Calculated properties

r2SCAN and r2SCAN+rVV10 run on LiInSe2 (space group Pna21, No. 33) finished: static permittivity = 8.1 [expt.: static permittivity = 8.5 (orthorhombic)]